First-principles data

gas-phase reaction Ba(triaz)2 → Ba(triaz) + triaz, triaz: 1,3-diisopropyltriazenido; PBE0-D3(BJ); shortest Ba-N distance to the leaving ligand in the reactant: 2.609 Å; longest Ba-N(leaving ligand) distance in the reactant geometry: 2.653 Å; total Wiberg-Mayer bond order to the dissociating ligand: 0.40; sum of Bader atomic charges over the leaving ligand in the reactant: -0.80 e; unrelaxed electronic dissociation energy: 405 kJ/mol